DFT results

ωB97M-V/SMD//B3LYP-D4 predicts that the aqueous hydrolysis of the Si-N bond of SiF$_3$-NHSiH$_3$ (Si3N4 cluster model) assisted by ethylenediamine (EDA) (3 additional explicit H₂O, etchant at 1 mol L⁻¹, associative reaction path) (remark: this method missed its lab check) has a Gibbs energy of the fourth intermediate relative to the separated reactants (adduct, 25 °C) of -19.4 kJ/mol and a Gibbs energy of the product complex relative to the separated reactants (25 °C) of -74.9 kJ/mol.

r2SCAN+rVV10 predicts that the reaction Si-O + NH3 → Si-NH2 + H-O of one molecule with one Si-O bond in borophosphosilicate glass with three B and two P to 14 Si (modelled as Si28B6P4O75) (at one 1.66 Å bond picked for a low transition state, with the attacked Si bonded to 4 O, and the leaving O to 1 P and 1 Si at an angle of 123° to the bond) (remark: not checked against measurements; the glass is a bond-switching model; other bonds change too; includes a lasting rearrangement of the glass) has an energy of the molecule beside the bond before it reacts (relative to the free gas and the empty glass) of -0.64 eV.

HSE06 on r2SCAN geometries predicts that silicon interstitial at the extrinsic Frank partial in Si in Fd$\bar{3}$m (Burgers vector 1/3⟨111⟩, line along ⟨110⟩, fault plane (111), core structure: 5/7 ring, with every atom fourfold, one defect per 15.4 Å of line) (remark: the same calculation in r2SCAN missed its lab check) has a binding energy to the dislocation (positive if they attract, Fermi level at mid-gap, charge 0 at the core and +2 in the bulk) of 2.82 eV and a binding energy to the dislocation (positive if they attract, charge 0) of 3.12 eV.

r2SCAN ΔSCF on r2SCAN+rVV10 geometries gives an N atom (bonded to 2 C and Zr) of intact adsorbed Zr(NEtMe)4 on bare (0001) surface of α-Al$_2$O$_3$ (coverage 0.73 × 10¹⁴ cm⁻²) (remark: not checked against measurements) a core-level N 1s binding-energy shift (relative to N bonded to 2 C and Zr in gaseous Zr(NEtMe)4) of 0.05 eV, an initial-state part of the N 1s shift (relative to N bonded to 2 C and Zr in gaseous Zr(NEtMe)4) of 0.90 eV and a final-state (screening) part of the N 1s shift (relative to N bonded to 2 C and Zr in gaseous Zr(NEtMe)4) of -0.85 eV.

r2SCAN+rVV10 predicts that the reaction Si-N + H2S → Si-SH + H-N of one molecule with one Si-N bond in amorphous hydrogenated silicon carbonitride (a-SiCN:H) containing 39 at.% hydrogen (Si$_{36}$N$_{22}$C$_{28}$H$_{54}$ model) (at a representative 1.81 Å Si–N bond, attacked Si coordinated by 1 H, 1 N and 2 C, leaving N by 3 Si at 109° and 123° to the bond) (remark: this method missed its lab check on reaction energies; the glass is a bond-switching model; includes a lasting rearrangement of the glass) has a reaction energy (from the free gas and the empty glass, negative if favourable) of 0.22 eV.

LAK predicts that LaHg$_3$ in P6$_3$/mmc (r2SCAN-relaxed structure) has a ballistic conductance per area (across the (0001) plane) of 0.490 ×10¹⁵ S/m², a ballistic conductance per area (across the (10-10) plane) of 0.482 ×10¹⁵ S/m², a ballistic conductance per area (across the (11-20) plane) of 0.489 ×10¹⁵ S/m² and a ballistic conductance per area (across the (10-11) plane) of 0.480 ×10¹⁵ S/m².

binary-encounter-Bethe (BEB) theory on Hartree-Fock orbitals with an ωB97M-V threshold gives gaseous Fe(OH)2 (name: dihydroxoiron) (remark: not checked against measurements; Hartree-Fock's electronic state may differ from DFT's) a total electron-impact ionization cross section at 70 eV of 6.80 Å², a total electron-impact ionization cross section at 100 eV of 7.03 Å², a total electron-impact ionization cross section at 200 eV of 6.23 Å², a total electron-impact ionization cross section at 500 eV of 4.07 Å² and a total electron-impact ionization cross section at 1000 eV of 2.59 Å².

optB88-vdW//rev-vdW-DF2 gives O$_2$ on Ir(111) in the presence of preadsorbed EtCp (1.2 ligands/nm²) (1.61 nm² of surface per periodic cell) (remark: the same calculation in rev-vdW-DF2 missed its lab check on clean surfaces; the clean surface's cell may differ in width) a change in adsorption energy from the clean surface (positive if weaker) of -0.18 eV.

RPBE//r2SCAN+rVV10 gives the ligand transfer O* + CF4 → O-CF3* + F*, which hands F to a top Zn atom (originally bonded to 3 O) on clean w-ZnO(10$\bar{1}$0) (simulation cell with a 1.34 nm² cross-section parallel to the surface) (remark: not checked against measurements) an activation barrier (from the adsorbed state) of 2.32 eV, a transition-state energy (relative to the separated reactants) of 2.50 eV, a reverse barrier of 3.29 eV and an overall barrier (largest rise from any state to a later one) of 2.50 eV.

ωB97M-V//r2SCAN+rVV10 with a CCSD(T) cluster correction gives the reaction SnCl4 → SnCl3* + Cl* on amorphous SiO$_2$ after drying, with exposed, strained Si and a free OH coverage of 1.4 per nm² (cell footprint 1.45 nm²) (remark: r2SCAN+rVV10 missed its lab check on barriers; an unconfirmed saddle; one patch of a glass that a learned potential made; the slab has a lower form) a transition-state energy (relative to the separated reactants) of -0.14 eV.

DFT-PBEsol gives a Mo(320) slab in Im$\bar{3}$m (non-reconstructed, misoriented from the (110) plane) (remark: not checked against measurements) a surface energy of 3.4 J/m². When Mo (Im-3m) is measured, the mean surface energy is 1.96 J/m² (solid at melting point).

DD-PBE0 gives interstitial H in amorphous In-Zn oxide (In:Zn = 2:1) (Fermi level at the conduction band minimum, against ½H2) (remark: a learned potential made the glass; the activation energy is too high, to judge by measurements) a standard deviation over samples of the lowest formation energy plus long-range migration barrier (charge +1) of 0.08 eV.

harmonic transition-state theory on r2SCAN+rVV10//rev-vdW-DF2 predicts that the reaction Ti(CH3CH(CH3)O)3* → Ti(CH3CH(CH3)O)2* + CH3CH(CH3)O* on N/Ti-terminated TiN(100) (remark: the same calculation in rev-vdW-DF2 missed its lab check on barriers) has a log10 of the forward rate constant in s⁻¹ (200 °C) of -1.8, a log10 of the forward rate constant in s⁻¹ (300 °C) of 0.5, a log10 of the forward rate constant in s⁻¹ (400 °C) of 2.1 and a log10 of the backward rate constant in s⁻¹ (300 °C, per site at unit coverages) of 6.7.

optB88-vdW//r2SCAN+rVV10 predicts that 3-hexyne adsorbed on hydroxylated m-ZrO$_2$($\bar{1}$11), bridging OH coverage 4.5 nm⁻² (cell footprint 1.33 nm²) (remark: not checked against measurements) has a molecular adsorption energy (negative if bound) of -0.88 eV.

DFT (r2SCAN) predicts that a Zn atom (neighbours O at 1.89, 1.92 and 2.07 Å; H at 1.71 Å; nearest metal Zn at 2.69 Å; 1.71 Å from the defect) at interstitial H (charge 0; as H on metal; nearest metals Zn at 1.7 Å, Zn at 1.8 Å, Zn at 2.1 Å, Zn at 3.0 Å and Zn at 3.1 Å) in amorphous In-Zn-O with In:Zn = 1:5 (remark: a learned potential made the glass; the structure isn't a minimum in HSE06; this form is never the stable one in HSE06) has a net s spin on the atom (in its PAW sphere) of 0.001 electrons, a net p spin on the atom (in its PAW sphere) of 0.020 electrons and a net d spin on the atom (in its PAW sphere) of 0.032 electrons.

DFT (r2SCAN) gives interstitial hydrogen in an m-HfO$_2$(001) stack contacted on both sides by Ti$_3$AlC(001) electrodes (monoclinic HfO$_2$ side of interface 1, 8.5 Å from the outer electrode plane, sheet density 7.5×10¹³ cm⁻²) (remark: one site in one model) a charge state at the electrode's Fermi level of -1 e, a number of Bader electrons that the electrode gains from the defect of -0.17, a Bader charge of the H atom of -0.53 e and a length of the H atom's shortest bond, to Hf of 1.94 Å.

DFT (r2SCAN) predicts that a Zn atom (bonded to 4 O; 4.00 Å from the defect) at an O vacancy (charge 0; the missing O was bonded to 1 In, 1 Ga and 1 Zn; nearest metals Zn at 1.6 Å, Ga at 1.8 Å, In at 2.5 Å, Zn at 2.6 Å and In at 3.1 Å) in low-density a-InGaZnO$_4$ model with ρ = 5.24 g·cm⁻³ (remark: such values missed their lab check; a learned potential made the glass; the sign means little, as η is near 1) has a quadrupole coupling C_Q of ⁶⁷Zn of -23.0 MHz and a field-gradient asymmetry η of 0.92.

harmonic transition-state theory on r2SCAN+rVV10//rev-vdW-DF2 gives the reaction TiCpCl3* + H* → TiCl3* + CpH* on Si-terminated TiSi(210) (axes b < c < a) (remark: the same calculation in rev-vdW-DF2 missed its lab check on barriers; the saddle is only one stage's, and another may be higher; a lower path, on which other bonds change too, may exist; a much lower path may exist; DFT didn't follow the whole path) a log10 of the forward rate constant in s⁻¹ (200 °C, per site at unit coverages) of -1.9, a log10 of the forward rate constant in s⁻¹ (300 °C, per site at unit coverages) of 0.8, a log10 of the forward rate constant in s⁻¹ (400 °C, per site at unit coverages) of 2.6 and a log10 of the backward rate constant in s⁻¹ (300 °C, per site at unit coverages) of 4.9.

DFT (r2SCAN) gives Si on Ga's site with added H near the interface of amorphous SiO2 on amorphous InGaZnO4 (2.5 Å into the amorphous InGaZnO4 from interface 1) (remark: one site in one model; this method missed its lab check) a O-H bond length (charge state +2) of 1.005 Å, a harmonic O-H stretch wavenumber (charge state +2) of 2974 cm-1, an anharmonic O-H stretch wavenumber (charge state +2) of 2536 cm-1, a harmonic O-D stretch wavenumber (charge state +2) of 2165 cm-1 and an anharmonic O-D stretch wavenumber (charge state +2) of 1943 cm-1.

r2SCAN+rVV10 predicts that monoclinic (P21/c) Hf0.5Zr0.5O2 with V on 12.5% of the cation sites and N on 6.25% of the anion sites (stress-free, one quasi-random Hf14Zr14V4O60N4 cell) (remark: not checked against measurements) has an energy relative to the polar Pca21 phase of -24.7 meV per formula unit.

r2SCAN on HSE06 geometries predicts that titanium at the hafnium position next to the oxygen vacancy (Ti$_{\mathrm{Hf}}$–V$_{\mathrm{O}}$) in baddeleyite-type HfO$_2$ (charge state 0, S = 1, O site with 3 Hf neighbors at 2.08 Å on average, approximate C1 symmetry) has a net spin on all the Hf atoms of 0.37 electrons, a net spin on all the O atoms of 0.36 electrons and a net spin on all the Ti atoms of 1.27 electrons.

a mean-field microkinetic model on optB88-vdW//rev-vdW-DF2 (worse than guessing on published processes) predicts that thermal ALD of NiSi on Ni/Si-terminated NiSi(111) from Ni(acac)2, then SiH4, then H2 (doses: 10 Pa for 2 s then 100 Pa for 10 s then 100 Pa for 10 s, with 5 s purges, acac: acetylacetonate) (remark: this model missed its lab check; growth from the precursor alone may be false; the model has no sink for the precursor's carbon, so any that stays limits growth; saturation is unsure, as dense layers rebuild the surface; no growth of NiSi, with solid SiO2 favoured; that may be false, as this functional puts deposition too far uphill; not yet steady) has a net Ni growth per cycle (300 °C) of 0.0085 atoms/nm², a net Si growth per cycle (300 °C) of 0.017 atoms/nm², a net Ni growth per cycle (400 °C) of 0.039 atoms/nm² and a net Si growth per cycle (400 °C) of 0.078 atoms/nm².

r2SCAN+rVV10//rev-vdW-DF2 gives SiH$_3$Br surface species on an MoSi$_2$(112) slab (tetragonal, Si-terminated) (remark: the same calculation in rev-vdW-DF2 missed its lab check on binding energies) a harmonic free energy of adsorption at 10 Pa (200 °C) of 0.71 eV, a harmonic free energy of adsorption at 10 Pa (300 °C) of 0.93 eV and a harmonic free energy of adsorption at 10 Pa (400 °C) of 1.15 eV.

r2SCAN+rVV10//rev-vdW-DF2 gives Zn(acac) adsorbed on Ru(0001) (acac: acetylacetonate) (remark: the same calculation in rev-vdW-DF2 missed its lab check) a formation energy (against Zn(s), CH4(g), H2O(g) and H2(g)) of 3.56 eV.

LAK on r2SCAN geometries gives a Zn atom (bonded to 4 O at 1.92 to 2.24 Å) in amorphous InGaZnO_x (In/Ga/Zn molar ratio 2/3/1) (defect-free, melt-quenched sample 2) (remark: such values missed their lab check; a learned potential made the glass) a quadrupole coupling C_Q of ⁶⁷Zn of 29.7 MHz.

ωB97M(2)//PBE0-D3(BJ) predicts that the gas-phase reaction NbF5 → NbF4 + F (remark: not checked against measurements) has a bond dissociation enthalpy at 298 K of 515.5 kJ/mol.

B3LYP-D4/C-PCM gives the second intermediate in the aqueous cleavage of the Si-As bond of Si(OH)3-AsH2 (a cluster model of arsenic-doped silicon) by HF2⁻ (3 further explicit waters, etchant at 1 mol/L, associative path; at this point: with the bond broken and a new group on the center) a Si-As distance (bond to the leaving group) of 3.983 Å, a Si-F distance (new bond) of 1.616 Å and an angle between the new bond and the bond to the leaving group of 150 degrees.

r2SCAN with semicore states predicts that an O atom (bonded to 1 In and 2 Ga at 1.86 to 2.23 Å) in amorphous In-Ga-O with In:Ga = 1:1 (defect-free, melt-quenched sample 4) (remark: such values missed their lab check; a learned potential made the glass) has a quadrupole coupling C_Q of ¹⁷O of 5.67 MHz.

HSE06 on r2SCAN+rVV10 geometries predicts that polar orthorhombic (Pca21) Hf0.5Zr0.5O2 with Mg on 3.12% of the cation sites and compensating vacancies on 1.56% of the O sites (clamped to the polar phase's (001) plane at +2% biaxial strain, in its own lowest orientation, one quasi-random Zr16Hf15MgO63 cell) (remark: not checked against measurements) has an energy relative to the polar Pca21 film of -13.0 meV per formula unit.

harmonic transition-state theory on r2SCAN+rVV10//rev-vdW-DF2 predicts that the reaction Al(N(CH3)2)3Cl* → Al(N(CH3)2)2Cl* + N(CH3)2* on Al-terminated θ-CuAl2(001) (remark: the same calculation in rev-vdW-DF2 missed its lab check on barriers) has a log10 of the forward rate constant in s⁻¹ (200 °C) of 6.5, a log10 of the forward rate constant in s⁻¹ (300 °C) of 7.5, a log10 of the forward rate constant in s⁻¹ (400 °C) of 8.3 and a log10 of the backward rate constant in s⁻¹ (300 °C, per site at unit coverages) of 3.7.

PBE0-D3(BJ)//ωB97X-D3(BJ) gives the gas-phase dissociation Si(GeH3)(OMe)3 → Si(OMe)3 + GeH3 (remark: not checked against measurements) a bond dissociation energy at 0 K of 3.22 eV.

ωB97M-V//ωB97X-D3(BJ) predicts that the gas-phase ion-pair formation e⁻ + tmeda → (CH3)2NCH2CH2⁺ (rearranged) + NMe2⁻ + e⁻ (parent molecule: tetramethylethylenediamine) (remark: not checked against measurements) has a thermochemical threshold energy at 0 K of 7.46 eV.